At the MACE-MPA-0+D3(BJ) (machine-learned potential) level, a (11$\bar{2}$0)-oriented surface of CdHgSeTe [R3m, #160] (film 9.1 angstroms in thickness) shows a surface energy σ of 0.30 J/m^2.
At the LDA level, the (11-20) surface of Zr2CS MAX phase [P63/mmc] (6.8 Å film) (remark: doubtful: it includes the strain energy of another functional's geometry) shows a surface energy σ of 2.66 J/m^2.
According to r2SCAN+D3(BJ), a (100)-oriented surface of SrBiO$_{2}$I [Cmcm, #63] (film 8.8 angstroms in thickness) (remark: doubtful: it includes the strain energy of another functional's geometry) has a surface energy σ of 1.06 J/m^2.
According to BLYP+D3(BJ), the (11-20) surface of BeSnAs2 [R3m] (4.0 Å film) has a surface energy σ of 0.88 J/m^2.
At the LDA level, the (111) surface of vacancy-ordered double perovskite Cs2SnCl6 [Fm-3m] (12.4 Å film) shows a surface energy σ of 0.15 J/m^2.
At the EAM (force field) level, a (010)-oriented surface of ordered W$_{0.6}$Mo$_{0.4}$ [Fmmm, #69] (film 4.4 angstroms in thickness) shows a surface energy σ of 2.40 J/m^2.
According to PBEsol, a (100)-oriented surface of ordered Ga$_{0.2}$Al$_{0.8}$As [Imm2, #44] (film 4.0 angstroms in thickness) has a surface energy σ of 0.66 J/m^2.
According to r2SCAN, a (100)-oriented surface of Ta-W-Mo compound Ta$_{2}$WMo$_{2}$ [C2/m, #12] (film 13.0 angstroms in thickness) (remark: doubtful: it includes the strain energy of another functional's geometry) has a surface energy σ of 3.11 J/m^2.
According to PBE, a (110)-oriented surface of ordered Hf$_{0.5}$Ti$_{0.5}$N [P4/mmm, #123] (film 6.5 angstroms in thickness) has a surface energy σ of 1.40 J/m^2.
According to PBEsol, a (10$\bar{1}$0)-oriented surface of Ir-Pd compound IrPd$_{3}$ [P$\bar{3}$m1, #164] (film 7.0 angstroms in thickness) (remark: doubtful: it includes the strain energy of another functional's geometry) has a surface energy σ of 1.94 J/m^2.
According to PBEsol, a (001)-oriented surface of rock-salt LiBr [Fm$\bar{3}$m, #225] (film 13.5 angstroms in thickness) has a surface energy σ of 0.15 J/m^2.
At the PBE level, a (001)-oriented surface of rutile GeO$_{2}$ [P4$_{2}$/mnm, #136] (film 4.4 angstroms in thickness) shows a surface energy σ of 2.07 J/m^2.
According to PET-MAD-S 1.6 (machine-learned potential), a (11$\bar{2}$0)-oriented surface of WC-type NbN (film 5.9 angstroms in thickness) has a surface energy σ of 3.24 J/m^2.
At the PBE level, a (100)-oriented surface of YScO$_{3}$ (yttrium scandium oxide) [Pnma, #62] (film 5.7 angstroms in thickness) shows a surface energy σ of 1.19 J/m^2.
At the r2SCAN level, a (010)-oriented surface of BeZn$_{2}$S$_{2}$Se [Imm2, #44] (film 16.7 angstroms in thickness) shows a surface energy σ of 0.57 J/m^2.
According to PET-OMat-S (machine-learned potential), a (10$\bar{1}$1)-oriented surface of heazlewoodite (Ni$_{3}$S$_{2}$) (film 8.1 angstroms in thickness) has a surface energy σ of 0.70 J/m^2.